Calculated properties

SOGGA gives PtNi3V6 (Amm2, #38) a heat of formation of -0.24 eV per atom.

r2SCAN+SOC predicts that RuSc4Mg3 (P4/mmm, #123) (remark: doubtful: it includes the strain energy of another functional's geometry) has a heat of formation of -0.24 eV per atom.

DFT (r2SCAN) gives VNbZrGe6 (P2, #3) a heat of formation of -0.31 eV per atom.

DFT (r2SCAN) predicts that AuAg3Zr8Hf4 (I4/mmm, #139) has a heat of formation of -0.15 eV per atom.

vdW-DF3-opt1 gives MoHfSb4 (Cm, #8) (remark: doubtful: it includes the strain energy of another functional's geometry) a heat of formation of -0.22 eV per atom.

DFT (r2SCAN) gives Ir2V3Nb2Zr (C2, #5) a heat of formation of -0.46 eV per atom.

DFT (r2SCAN) predicts that CeCs2I6 (Fm-3m, #225) (remark: doubtful: it includes the strain energy of another functional's geometry) has a heat of formation of -1.75 eV per atom.

hybrid DFT (HSE06) gives AgAuPdY (I-4m2, #119) (remark: doubtful: it includes the strain energy of another functional's geometry) a heat of formation of -0.68 eV per atom.

DFT (r2SCAN) predicts that AgPd6Fe2 (C2/m, #12) has a heat of formation of -0.13 eV per atom.

hybrid DFT (HSE06) predicts that Zr2HfCo6Si6 (I4/mmm, #139) has a heat of formation of -0.66 eV per atom.

r2SCAN+SOC predicts that Zr8La (I4/mmm, #139) has a heat of formation of 0.11 eV per atom.

DFT (r2SCAN) predicts that Pb4Sr4S4Te3Se (R3m, #160) has a heat of formation of -1.41 eV per atom.

SevenNet-0 (machine-learned potential) predicts that Mg4Cd6SeS3Te6 (C2) has a heat of formation of -0.70 eV per atom.

PET-OMat-S (machine-learned potential) gives Al6Fe4ReMn (C2/m, #12) a heat of formation of -0.25 eV per atom.

DFT (PBEsol) predicts that AgV3S6 (R-3, #148) has a heat of formation of -0.84 eV per atom.

SCAN+rVV10 gives Pb5Sn3SeTe7 (R3m) (remark: doubtful: it includes the strain energy of another functional's geometry) a heat of formation of -0.33 eV per atom.

rVV10 gives an ultrathin sheet of MnGeS4 (C2/m, #12) (1L nanosheet) a heat of formation of -0.42 eV per atom.

hybrid DFT (HSE06) gives GaCoMo (I4mm, #107) (remark: doubtful: it includes the strain energy of another functional's geometry) a heat of formation of -0.04 eV per atom.

N12 gives IrLa3O7 (Cmcm, #63) a heat of formation of -2.62 eV per atom.

DFT (PBEsol) gives PbGe4 (Imm2, #44) a heat of formation of 0.15 eV per atom.

hybrid DFT (HSE06) gives K4In4As3P (P1) a heat of formation of -0.49 eV per atom.

r2SCAN-L predicts that Ga2RuCa (Pnma, #62) (remark: doubtful: it includes the strain energy of another functional's geometry) has a heat of formation of -0.46 eV per atom.

r2SCAN+rVV10 gives V4NiPd2 (Cmmm) a heat of formation of -0.06 eV per atom.

DFT (r2SCAN) predicts that GaAlPt2Mg (Fmm2, #42) has a heat of formation of -0.84 eV per atom.